Calculations on CsAgThS3 [Cmcm] with r2SCAN+rVV10 yield a theoretical density of 5.55 g/cm^3, an energy relative to competing phases of -29 meV per atom and an E_coh per atom of 4.92 eV/atom.
Calculations on Zn2NBr [Pna2_1] with DFT (r2SCAN) yield a theoretical density of 5.17 g/cm^3, an energy relative to competing phases of -105 meV per atom and an E_coh per atom of 2.78 eV/atom.
With DFT (r2SCAN), we obtain for Ag2ZnIn2S5 [C222_1] a theoretical density of 4.75 g/cm^3, an energy relative to competing phases of 14 meV per atom and an E_coh per atom of 3.31 eV/atom.
Calculations on CdC2O4 [P21/c] with r2SCAN+rVV10 yield a theoretical density of 4.16 g/cm^3, an energy relative to competing phases of 88 meV per atom and an E_coh per atom of 5.33 eV/atom.
With r2SCAN+rVV10, we obtain for Ba2ZnIn7 [P4mm] a theoretical density of 6.76 g/cm^3, an energy relative to competing phases of 0 meV per atom, an E_coh per atom of 2.97 eV/atom and a DOS at the Fermi level of 0.28 per eV per atom.
Calculations on Hf3Al [P6_3/mmc] with DFT (r2SCAN) yield a theoretical density of 11.52 g/cm^3, an energy relative to competing phases of 18 meV per atom, an E_coh per atom of 5.91 eV/atom and a DOS at the Fermi level of 0.53 per eV per atom.
With DFT (r2SCAN), we obtain for Sn2Te5 [R-3m] a theoretical density of 6.14 g/cm^3, an energy relative to competing phases of 36 meV per atom, an E_coh per atom of 2.67 eV/atom and a DOS at the Fermi level of 0.13 per eV per atom.
Calculations on C14 TiZn2 with DFT (r2SCAN) yield a theoretical density of 6.69 g/cm^3, an energy relative to competing phases of -54 meV per atom, an E_coh per atom of 2.82 eV/atom and a DOS at the Fermi level of 0.47 per eV per atom.
Calculations on Y2O2Se [P-3m1] with DFT (r2SCAN) yield a theoretical density of 5.54 g/cm^3, an energy relative to competing phases of -86 meV per atom and an E_coh per atom of 6.70 eV/atom.
Calculations on NaCu4As2 [R-3m] with r2SCAN+rVV10 yield a theoretical density of 6.38 g/cm^3, an energy relative to competing phases of 7 meV per atom, an E_coh per atom of 3.58 eV/atom and a DOS at the Fermi level of 0.28 per eV per atom.
With DFT (r2SCAN), we obtain for LaSnO [P4/nmm] a theoretical density of 6.46 g/cm^3, an energy relative to competing phases of -64 meV per atom, an E_coh per atom of 5.70 eV/atom and a DOS at the Fermi level of 0.21 per eV per atom.
With DFT (r2SCAN), we obtain for Ti4TaN4 [I4/m] a theoretical density of 7.44 g/cm^3, an energy relative to competing phases of 40 meV per atom, an E_coh per atom of 6.79 eV/atom and a DOS at the Fermi level of 0.40 per eV per atom.
With DFT (r2SCAN), we obtain for BaBS3 [P1] a theoretical density of 3.15 g/cm^3, an energy relative to competing phases of 43 meV per atom and an E_coh per atom of 4.70 eV/atom.
Calculations on HfZr7 [Immm] with DFT (r2SCAN) yield a theoretical density of 7.34 g/cm^3, an energy relative to competing phases of 37 meV per atom, an E_coh per atom of 5.75 eV/atom and a DOS at the Fermi level of 1.01 per eV per atom.
Calculations on CaPbTe2 [P4/mmm] with r2SCAN+rVV10 yield a theoretical density of 6.27 g/cm^3, an energy relative to competing phases of 8 meV per atom and an E_coh per atom of 3.78 eV/atom.
Calculations on Ba2SiTe4 [P2_1] with DFT (r2SCAN) yield a theoretical density of 5.03 g/cm^3, an energy relative to competing phases of -4 meV per atom and an E_coh per atom of 3.83 eV/atom. Measurements on Ba2SiTe4 (monoclinic, P21/m) find a density of 5.2 g/cm³ (calculated from lattice parameters, X-ray).
With DFT (r2SCAN), we obtain for Mo3NiB3 [Cmcm] a theoretical density of 8.78 g/cm^3, an energy relative to competing phases of -3 meV per atom, an E_coh per atom of 6.24 eV/atom and a DOS at the Fermi level of 0.35 per eV per atom.
With r2SCAN+rVV10, we obtain for Sn4SbTe3 [R-3m] a theoretical density of 6.65 g/cm^3, an energy relative to competing phases of 19 meV per atom, an E_coh per atom of 3.22 eV/atom and a DOS at the Fermi level of 0.40 per eV per atom.
Calculations on Sn2SeS [P2_1/m] with r2SCAN+rVV10 yield a theoretical density of 5.58 g/cm^3, an energy relative to competing phases of 4 meV per atom and an E_coh per atom of 3.67 eV/atom.
With r2SCAN+rVV10, we obtain for KLaSi(CN2)4 [P2_12_12] a theoretical density of 2.49 g/cm^3, an energy relative to competing phases of 42 meV per atom and an E_coh per atom of 5.91 eV/atom.
With DFT (r2SCAN), we obtain for chalcopyrite-type CuPN2 a theoretical density of 5.32 g/cm^3, an energy relative to competing phases of 16 meV per atom and an E_coh per atom of 4.48 eV/atom.
With DFT (r2SCAN), we obtain for LaMg4Pd [Pmma] a theoretical density of 4.01 g/cm^3, an energy relative to competing phases of 14 meV per atom, an E_coh per atom of 2.84 eV/atom and a DOS at the Fermi level of 0.70 per eV per atom.
Calculations on chalcopyrite ZnSiN2 with DFT (r2SCAN) yield a theoretical density of 4.93 g/cm^3, an energy relative to competing phases of 7 meV per atom and an E_coh per atom of 4.89 eV/atom.
With DFT (r2SCAN), we obtain for PaZr [P4/mmm] a theoretical density of 11.07 g/cm^3, an energy relative to competing phases of 135 meV per atom, an E_coh per atom of 5.90 eV/atom and a DOS at the Fermi level of 1.68 per eV per atom.